According to DFT (r2SCAN), B segregated interstitially to the Σ9 (114)[11̄0] STGB in bcc W (coverage of 1 B per 0.21 nm² of grain boundary, loaded in tension perpendicular to the boundary at 0 K without Poisson contraction, 34-site bicrystal supercell with a smallest lateral dimension of 4.5 Å and boundaries separated by 13 Å, strain referenced to the pristine bicrystal's length) (remark: not fully relaxed) has a largest inscribed sphere radius at 21% strain, with atoms treated as points of 3.3 Å and a largest lateral slip between neighbouring atoms (at 21% strain) of 0.6 Å.